K3Ta2NbO9 (Cmmm), neutral Ta-site vacancy, 30-atom cell / PBEsol+SOC / net spin moment of the cell: 4.992 μB / largest spin moment on one atom: 0.834 μB / largest orbital moment on one atom, in size: 0.014 μB
Nb4Ru4CN3 (I4mm) / r²SCAN / volume: 12.0 Å³/atom